Task: estimate the GGA-PBEsol result for the point defect Ti_V (site 1 of 2) in Ta-V-Mo compound TaV3Mo4 (Pmmm, no. 47) (1 in 12).
Answer: density of states within about 0.4 eV of the Fermi level 0.865 states/eV per atom

Q: What does r²SCAN give for a neutral Ba vacancy in BaCaGa2Si2 (P63/mmc) (36-atom cell, from the pure elements)?
A: The formation energy is 2.55 eV.

Task: estimate the GGA-PBEsol result for the lanthanum tungsten nitride La2WN4 (Fddd, no. 70).
Answer: bulk modulus 121 GPa

Q: What does MS-PBEl give for the (110) surface of Mg-Nb-Pt compound MgNbPt2 (P4/mmm, no. 123) (4.0 Å film)?
A: The density of states within about 0.2 eV of the Fermi level is 0.768 states/eV per atom.

Q: What does r²SCAN give for Pb substituting for Bi in PtBiSe (P213) (1 in 8)?
A: The substitution energy is -0.22 eV.

Task: estimate the HSE result for the (11-20) surface of Co-Pd-Ni compound CoPdNi2 (P-6m2, no. 187) (3.8 Å film).
Answer: calculated band gap 0.00 eV

Task: estimate the SevenNet-0 (machine-learned potential) result for the (10-11) surface of hafnium nickel silicide HfNi6Si6 (P6/mmm, no. 191) (3.7 Å film).
Answer: surface energy 1.33 J/m²

Q: What does WC give for Cu substituting for Mn in Mn2Cr3GaS8 (R-3m) (1 in 4) (remark: doubtful: it includes the strain energy of another functional's geometry)?
A: The substitution energy is 0.64 eV.

Task: estimate the HSE result for the point defect Ga_i^{0} in indium gallium aluminum antimonide InGa3Al3Sb7 (Imm2, no. 44) (28-atom cell, from the pure elements) (remark: doubtful: it includes the strain energy of another functional's geometry).
Answer: formation energy 1.95 eV

Q: What does HSE12s give for the (100) surface of Rb2CrCl4 (I4/mmm) (12.4 Å film) (remark: doubtful)?
A: The calculated band gap is 1.33 eV.

Q: What does r2SCAN+D3(BJ)-ATM give for a neutral S interstitial in Zn7S5SeTe (R3m) (42-atom cell)?
A: The calculated widest gap near the Fermi level is 1.506 eV and the calculated gap between filled and empty levels is 1.506 eV.

Task: estimate the DFT-LDA result for a (10-10)-oriented film of Pt3GeBi5 (about 11 Å thick (on the ordered crystal's own axes)).
Answer: work function 4.48 eV